DFT results

PET-OMat-S (machine-learned potential) gives rock-salt CdTe (Fm-3m, cubic) (-2.25% uniaxial strain along [110]) an energy relative to the unstrained structure of 2.192 meV/atom and a uniaxial stress (tension positive) of -1.062 GPa.